[PBEsol+DMFT] hexagonal C2 In1 Sb1 V4 [P-6m2, no. 187], point defect W_V (site 2 of 2), substitution level 1/16: long-time d-shell moment in the paramagnet (maximum over sites) = 0.272 Bohr magnetons, maximum instantaneous local moment of a d shell = 1.827 Bohr magnetons
[PBEsol+DMFT] rhombohedral Cr1 S3 Sc1 [R-3, no. 148], neutral point defect Sc_Cr, cell size N_atoms = 30: long-time d-shell moment in the paramagnet (maximum over sites) = 3.085 Bohr magnetons, maximum instantaneous local moment of a d shell = 3.299 Bohr magnetons
[PBEsol+DMFT] tetragonal Pd9 Sn2 V1 [P4/mmm, no. 123], point defect In_Sn, substitution level 1/4: long-time d-shell moment in the paramagnet (maximum over sites) = 1.466 Bohr magnetons, maximum instantaneous local moment of a d shell = 2.317 Bohr magnetons
[PBEsol+DMFT] triclinic Cu1 F6 Pb1 [P-1, no. 2], point defect Al_Cu, substitution level 1/4: long-time d-shell moment in the paramagnet (maximum over sites) = 0.959 Bohr magnetons, maximum instantaneous local moment of a d shell = 0.996 Bohr magnetons